Computed values

- wurtzite AlN in P63mc, C on Al's site, charge 0, spin 1/2, about Cs symmetry, nucleus: N with 1 C at 1.48 Å and 3 Al at 1.94 to 2.03 Å, 1.48 Å from the atom with the most spin: r2SCAN on HSE06 geometries (remark: in a test radical the isotropic part was over 25% off the all-electron value) isotropic ¹⁴N hfcc -0.43 MHz, nitrogen-14 anisotropic hyperfine parameter (A∥ − a)/2 1.81 MHz
- wurtzite gallium mononitride, As incorporated on the Ga sublattice, charge +1, spin 1/2, about C3v symmetry, nucleus: N with 3 Ga at 1.93 Å and 1 As at 2.16 Å, with the most spin: HSE (remark: this charge is never the stable one) isotropic ¹⁴N hfcc 103 MHz, nitrogen-14 anisotropic hyperfine parameter (A∥ − a)/2 17.4 MHz, ¹⁴N quadrupole coupling constant e²qQ/h 1.05 MHz, quadrupole asymmetry parameter 0.00, integrated spin magnetization in the atom's Voronoi volume 0.351 electrons, spin-up minus spin-down s occupation in the atom's PAW sphere 0.037 electrons
- hexagonal boron nitride, interstitial H atom, at the measured lattice, charge 0, spin 1/2, about C3v symmetry, nucleus: N with 3 B at 1.44 to 1.48 Å, 2.13 Å from the atom with the most spin, mean of 3 alike: HSE (remark: this charge is never the stable one) isotropic ¹⁴N hfcc 13.2 MHz, nitrogen-14 anisotropic hyperfine parameter (A∥ − a)/2 6.33 MHz, ¹⁴N quadrupole coupling constant e²qQ/h 0.57 MHz, quadrupole asymmetry parameter 0.68, integrated spin magnetization in the atom's Voronoi volume 0.113 electrons, spin-up minus spin-down s occupation in the atom's PAW sphere 0.006 electrons
- β-Si3N4 in P63/m, interstitial Au, charge -2, spin 1/2, about Cs symmetry, nucleus: N with 4 Si at 1.76 to 2.05 Å, 1.88 Å from the atom with the most spin: PBEsol on HSE06 geometries (remark: this charge is never the stable one) isotropic ¹⁴N hfcc 30.1 MHz, nitrogen-14 anisotropic hyperfine parameter (A∥ − a)/2 6.53 MHz, ¹⁴N quadrupole coupling constant e²qQ/h -0.80 MHz, integrated spin magnetization in the atom's Voronoi volume 0.127 electrons
- baddeleyite-type hafnium(IV) oxide, complex of N incorporated on the O sublattice and N incorporated on the O sublattice, charge +3, spin 1/2, on the O site with 3 Hf at a mean 2.08 Å and the O site with 3 Hf at a mean 2.08 Å, about C1 symmetry, nucleus: N with 1 N at 1.18 Å and 3 Hf at 2.33 to 2.84 Å, part of the defect and with the most spin, mean of 2 alike: HSE isotropic ¹⁴N hfcc 6.40 MHz, nitrogen-14 anisotropic hyperfine parameter (A∥ − a)/2 21.9 MHz, ¹⁴N quadrupole coupling constant e²qQ/h 4.14 MHz, quadrupole asymmetry parameter 0.07, integrated spin magnetization in the atom's Voronoi volume 0.397 electrons, spin-up minus spin-down s occupation in the atom's PAW sphere 0.006 electrons
- sinoite (disilicon dinitride oxide), vacancy on the Si sublattice, charge -3, spin 1/2, about C1 symmetry, nucleus: N with 2 Si at 1.65 to 1.67 Å, with the most spin: r2SCAN on HSE06 geometries (remark: in a test radical the isotropic part was over 25% off the all-electron value) isotropic ¹⁴N hfcc 55.9 MHz, nitrogen-14 anisotropic hyperfine parameter (A∥ − a)/2 32.4 MHz
- magnesium monoxide in Fm-3m, N incorporated on the O sublattice, charge +1, spin 1, about D3d symmetry, nucleus: N with 6 Mg at 2.22 Å, part of the defect and with the most spin: r2SCAN on HSE06 geometries (remark: in a test radical the isotropic part was over 25% off the all-electron value) isotropic ¹⁴N hfcc 30.3 MHz, nitrogen-14 anisotropic hyperfine parameter (A∥ − a)/2 -17.8 MHz
- alpha-quartz silicon(IV) oxide, complex of Mg incorporated on the Si sublattice and N incorporated on the O sublattice, charge +1, spin 1, about C1 symmetry, nucleus: N with 1 O at 1.25 Å and 1 Si at 1.93 Å, part of the defect and with the most spin: PBEsol on HSE06 geometries isotropic ¹⁴N hfcc 35.6 MHz, nitrogen-14 anisotropic hyperfine parameter (A∥ − a)/2 -17.6 MHz, ¹⁴N quadrupole coupling constant e²qQ/h 3.07 MHz, integrated spin magnetization in the atom's Voronoi volume 1.281 electrons
- c-diindium trioxide, complex of N incorporated on the O sublattice and N incorporated on the O sublattice, charge +1, spin 1/2, about C2 symmetry, nucleus: N with 1 N at 1.40 Å and 3 In at 2.22 to 2.30 Å, part of the defect and with the most spin, mean of 2 alike: DD-PBE0 on HSE06 geometries isotropic ¹⁴N hfcc 17.3 MHz, nitrogen-14 anisotropic hyperfine parameter (A∥ − a)/2 22.8 MHz, ¹⁴N quadrupole coupling constant e²qQ/h -3.96 MHz, integrated spin magnetization in the atom's Voronoi volume 0.440 electrons
- 4H-carborundum, complex of the C self-interstitial and an interstitial N atom, 4H polytype, charge 0, spin 1/2, about C1 symmetry, nucleus: N with 1 C at 1.43 Å and 2 Si at 1.65 to 1.72 Å, part of the defect, 2.22 Å from the atom with the most spin: DD-PBE0 on HSE06 geometries (remark: this charge is never the stable one) isotropic ¹⁴N hfcc -0.04 MHz, nitrogen-14 anisotropic hyperfine parameter (A∥ − a)/2 -0.33 MHz, integrated spin magnetization in the atom's Voronoi volume 0.013 electrons
- anatase titanium(IV) oxide in I4_1/amd, N incorporated on the O sublattice, charge 0, spin 1/2, about C2v symmetry, nucleus: N with 3 Ti at 1.98 to 2.07 Å, part of the defect and with the most spin: DD-PBE0 on HSE06 geometries (remark: this charge is never the stable one) isotropic ¹⁴N hfcc 16.8 MHz, nitrogen-14 anisotropic hyperfine parameter (A∥ − a)/2 35.1 MHz, ¹⁴N quadrupole coupling constant e²qQ/h 5.83 MHz, integrated spin magnetization in the atom's Voronoi volume 0.813 electrons